crystal, symmetry, system, functional, remark, result
otherwise H-terminated Si(110), -, "band of the antisymmetric Si-H stretch of SiH3 bonded to Si (one mode per cell) at the reacting site after the step Si2H6(g) → Si2H5* + H* (at two bonded surface atoms (bare Si and bare Si)), 1.3 nm² cell", PBEsol, not checked against measurements; the product may have lower forms, out-of-plane IR intensity per cell 0.4 km/mol
the reaction AlH(CH3)Cl* → AlHCl* + CH3* on Al/Cu-terminated θ-CuAl2(101), -, -, rev-vdW-DF2, -, breaking Al-C bond distance at the TS 2.55 Å; magnitude of the imaginary frequency at the transition state in the rigid-slab approximation 95 cm-1; transition-state net Bader charge of the adsorbate -0.36 e; zero-point energy contribution to the forward activation barrier -0.04 eV
elementary step SiH2Cl2* → SiH2Cl* + Cl* on NiSi(111) (Ni/Si termination) precovered with 1.9 cyclopentadienyl (Cp) per nm², -, 1.54 nm² cell, optB88-vdW//rev-vdW-DF2, "the same calculation in rev-vdW-DF2 missed its lab check on clean surfaces' barriers; an adsorbed state may be short-lived; getting through the layer probably has a higher barrier; only an estimate, as no saddle converged", "forward barrier E_a,fwd, referenced to the adsorbed reactant 0.17 eV"
lone Zn adatom at a square-microfaceted A step on Rh(111), -, -, PBEsol, -, nearest-neighbour distance to Rh at the foot of the step 2.53 Å; AIM atomic charge at the step's foot 0.35 e; magnitude of the Hirshfeld-partitioned spin moment at the step foot 0.00 μB
NiAl, Pm-3m, "in shear on (110) along [1-10], other stresses relaxed", RPBE, past the first instability in r2SCAN, τ_true at shear strain γ = 49% 16.8 GPa; τ_true at shear strain γ = 52.5% 17.5 GPa; τ_true at shear strain γ = 56% 17.3 GPa; τ_true at shear strain γ = 59.5% 16.4 GPa
a bilayer of PtSSe (S-Pt-Se from the bottom) on SnS2 with its upper layer shifted 5/6 of the cell's long diagonal from AbC CaB stacking, -, "sites lettered from the bottom, anions in capitals, strained to a common lattice, AbC AbC is at 1/3", r2SCAN+rVV10, not checked against measurements, total energy referenced to the AbC AbC stacking order 58.78 meV per unit cell; van der Waals gap (distance between facing atomic planes) 3.410 Å; potential step ΔV (upper minus lower vacuum) 657.8 mV
the transition state of the gas-phase ligand exchange Ru(MeCp)2 + AlCl3 → Ru(MeCp)Cl + Al(MeCp)Cl2, -, "singlet path, step 1 of 2", ωB97X-D3(BJ), -, Ru-C bond length (bond that breaks during the reaction) 2.14 Å; Mayer bond index of the Ru-C bond that the reaction cleaves 1.69; Al-Cl bond length (bond that breaks during the reaction) 2.16 Å; Mayer bond index of the Al-Cl bond that the reaction cleaves 0.89; Ru-Cl internuclear distance for the bond formed in going from reactants to products 2.87 Å; Ru-Cl Mayer bond order (bond formed by the reaction) 0.23
amorphous indium gallium zinc oxide with an atomic ratio of In:Ga:Zn = 1:4:1, -, "O atom (bonded to 2 In and 1 Zn; to 2 In, 1 Ga and 1 Zn without the defect; 2.87 Å from the defect) at an O vacancy (charge +2; the missing O was bonded to 2 Ga and 2 Zn; nearest metals Ga at 2.0 Å, Zn at 2.4 Å, Ga at 2.8 Å, Zn at 2.9 Å and Zn at 3.3 Å)", r2SCAN, such values missed their lab check; a learned potential made the glass, electric quadrupole coupling constant C_Q of the O-17 nucleus -2.23 MHz; quadrupolar asymmetry parameter η_Q 0.88
aqueous oxidation of the Si-H bond of SiH2(CH3)-H (a cluster model of hydrogen-rich SiC or SiCO) by peracetic acid, -, "3 further explicit waters, etchant at 1 mol/L, multistep oxidation", DLPNO-CCSD(T)/CBS//B3LYP-D4 plus ωB97M-V/SMD solvation, this method missed its lab check; the change with temperature is unreliable, lg(k/s⁻¹) per bond from Eyring theory at 80 °C and c(etchant) = 1 mol/L -9.7
amorphous indium gallium zinc oxide with an atomic ratio of In:Ga:Zn = 3:2:1, -, "O atom (bonded to 3 In and 1 Ga; 3.00 Å from the defect) at an O vacancy (charge 0; the missing O was bonded to 2 In and 1 Ga; nearest metals In at 1.5 Å, In at 1.8 Å, Ga at 2.2 Å, In at 3.6 Å and Ga at 3.7 Å)", LAK on r2SCAN geometries, such values missed their lab check; a learned potential made the glass; the structure isn't a minimum in HSE06, electric quadrupole coupling constant C_Q of the O-17 nucleus -3.02 MHz
Sb on Ru's site in amorphous Ru70Ta30, -, mean over sites, PBEsol on r2SCAN geometries, not checked against measurements; a learned potential made the glass; only 2 sites gave a value; sites were chosen for an easy hop of the host's atom, impurity–vacancy binding energy with a neighboring V_Ru (positive values mean attraction) 0.60 eV; hopping barrier to a neighbouring vacant Ru site 0.20 eV
tantalum disilicide, P6222, "solute Sc atoms, rich limits set by the pure elements or spontaneous vacancies, ignoring other compounds", optB86b-vdW on r2SCAN geometries, the same calculation in r2SCAN missed its lab check; this route is in doubt, "activation energy for Ta-vacancy-mediated diffusion at equilibrium under Ta-rich conditions, referenced to the most stable site 8.52 eV; equilibrium E_a for Ta-vacancy-assisted diffusion from the ground-state site, Si-rich 7.16 eV"
bare (001)-oriented monoclinic ZrO2 surface, -, "etch step *ZrCl3 + *O + HCl(g) → *ZrCl3-Cl + *O-H (HCl splitting its H-Cl bond; once the site has reacted with 3 HCl), 1.07 nm² cell", r2SCAN+rVV10, "the surface is metastable, as it has a lower form", "slab valence band maximum (VBM) including surface states, relative to vacuum, before reaction -7.73 eV; slab LUMO energy vs. vacuum before the reaction step -3.78 eV"
amorphous oxide of In and Zn in the atomic ratio 1:5, -, "O atom (neighbours Zn at 1.94 Å (which has 4 O), Zn at 1.98 Å (4 O), Zn at 2.02 Å (5 O), In at 2.13 Å (5 O)), defect-free, quenched sample 2, 1 eV broadening, energy scale calibrated to ZnO's measured peak", r2SCAN with a full core hole, such values missed their lab check; a learned potential made the glass, "oxygen K-edge photoabsorption onset (defined by σ reaching 0.25 Mb) 532.06 eV; center of gravity of the O K-edge absorption from 528 to 548 eV 538.72 eV; O K-edge XAS peak position (1st of 3 peaks) 535.3 eV; hν at the 2nd of 3 O K-edge absorption maxima 538.7 eV; E_peak (O K-edge absorption, peak 3 of 3) 544.2 eV"
wurtzite Al0.75Sc0.25N carrying Ca on the cation sublattice at 4.17% site occupancy and O on the anion sublattice at 4.17% site occupancy, -, "stress-free, one quasi-random Al34Sc12Ca2N46O2 cell, uniform polarization reversal through the layered hexagonal structure", r2SCAN+rVV10, -, average anion displacement relative to the cations 1.072 Å; mean effective charge of an anion over its switching displacement -2.96 e
amorphous oxide of In and Ga in the atomic ratio 1:1, -, "O atom (bonded to 3 In; 3.35 Å from the defect) at an O vacancy with one H 2.1 Å away (charge -1; as H on metal; the missing O was bonded to 2 In and 1 Ga; the metals nearest to the vacant site are Ga at 1.6 Å, In at 2.0 Å, In at 2.2 Å, In at 3.7 Å and Ga at 3.7 Å)", HSE06 on r2SCAN geometries, "such values missed their lab check; a learned potential made the glass; it may ionize in a larger cell; metals trap two of the electrons, and in HSE06 such forms are almost never as stable as charge +1", electric quadrupole coupling constant C_Q of the O-17 nucleus 6.11 MHz